First-principles data

When a surface Hf atom (bonded to 6 O, and to O and C of the adsorbate; 0.9 Å below the adsorbate-free surface's top heavy atom) beside intact adsorbed CO2 on bare monoclinic HfO2(-111) (coverage 0.76 per nm²) is calculated with r²SCAN ΔSCF on r²SCAN+rVV10 geometries (remark: its lab check passed, but had no case like this; less sure for a transition metal in a compound), the core-level Hf 4f7/2 binding-energy shift (relative to the substrate's own line) is 0.30 eV, the initial-state part of the Hf 4f7/2 shift (relative to the substrate's own line) is 0.19 eV and the final-state (screening) part of the Hf 4f7/2 shift (relative to the substrate's own line) is 0.11 eV.